Simulation summary

RPBE//rev-vdW-DF2 gives CH3CH2OH* → CH3CHOH* + H* on Cp-precovered Ir(111) (1.9 Cp/nm²) (slab area 1.61 × 10⁻¹⁴ cm² per cell) (remark: not checked against measurements; the layer has a lower arrangement that the search missed) a reaction energy (each species adsorbed separately) of 0.03 eV.